First-principles data

With SCAN, we obtain for Mg2Sn4CN in P-3m1 a DOS within ~0.2 eV of EF of 0.399 states/eV per atom. Calculations on NbPd2 in Immm (+2% uniaxial strain along [100]) with CHGNet 0.3.0 (machine-learned potential) yield a volume of 16.0 Å³/atom.